Task: estimate the r2SCAN result for the Ni2O8Te3 (110) surface (C2/c).
Answer: ionization energy 5.8 eV

Q: What does r2SCAN give for TiSnF6 (P1) (remark: without LO-TO splitting)?
A: The highest zone-center phonon is 694 cm⁻¹.

Q: What does r2SCAN give for K2Ba2Mg7Ga4F24 (Fd-3m)?
A: The formation energy is -3.4 eV per atom.

Task: estimate the HSE06 result for Ca3Al2TiSi3O13F2 (P-1).
Answer: magnetic moment 0.0 μB per atom